First-principles data

ZrNbN2 (space group #141), +2% biaxial strain in the (001) plane / PET-OMAD-S (machine-learned potential) / strain energy: 16.15 meV/atom / half-trace of the in-plane stress tensor (compression negative): 11.16 GPa
Mg2GaAl3O8 (space group #12), -2.4% biaxial strain in the (100) plane / HSE06@PBE / calculated bandgap energy: 5.8 eV